We ran r²SCAN+rVV10 on an unsupported (110) nanosheet comprising 8 cationic layers of m-HfO2 (P21/c) (at +1.5% biaxial strain, bare) (remark: not checked against measurements) and found that its effective coordination number (ECoN) of cation layer 1, counted from the surface (average of the two surfaces) is 5.3, its effective coordination number (ECoN) of cation layer 2, counted from the surface (average of the two surfaces) is 6.4, its effective coordination number (ECoN) of cation layer 3, counted from the surface (average of the two surfaces) is 6.6 and its effective coordination number (ECoN) of cation layer 4, counted from the surface (average of the two surfaces) is 6.7.

We ran r²SCAN+rVV10 on a free-standing (100) film of 6 cation layers cut from monoclinic (P21/c) Hf0.5Zr0.5O2 (Hf and Zr in alternate planes, with 1 NH3 taken up on each face per 27 Å² cell) (remark: not checked against measurements) and found that its effective coordination number (ECoN) of cation layer 1, counted from the surface (average of the two surfaces) is 5.9, its effective coordination number (ECoN) of cation layer 2, counted from the surface (average of the two surfaces) is 6.7 and its effective coordination number (ECoN) of cation layer 3, counted from the surface (average of the two surfaces) is 6.8.

When a slab model of the orthorhombic Pca21 ZrO2 (011) surface (free-standing, 4 cation layers) (polar axis c, bare, faces named by its polarization as cut) is calculated with r²SCAN+rVV10 (remark: not checked against measurements; the film left that phase as it relaxed, and what it became depends on the search), the CN_eff (cation layer 1 from the polarization's positive face) is 5.6, the CN_eff (cation layer 2 from the polarization's positive face) is 6.4, the CN_eff (cation layer 3 from the polarization's positive face) is 6.4 and the CN_eff (cation layer 4 from the polarization's positive face) is 5.6.